Calculated properties

Cs₂Sc₂TiS₆ in C2/m by r2SCAN+SOC -> magnitude of the valence-band spin splitting 0.00 meV, k-linear spin-splitting coefficient of the valence band 0.00 eV Å, conduction-band spin splitting Δ_c 0.00 meV, linear spin-splitting coefficient of the conduction band 0.00 eV Å
LaInSn₆ in P4/mmm by r²SCAN -> per-atom electron population of the occupied La(5d) states 2.4, band center ε_5d − E_F of occupied La states -2.38 eV, per-atom electron population of the occupied La(4f) states 0.2, band center ε_4f − E_F of occupied La states -1.32 eV, per-atom electron population of the occupied In(5s) states 1.4, band center ε_5s − E_F of occupied In states -4.39 eV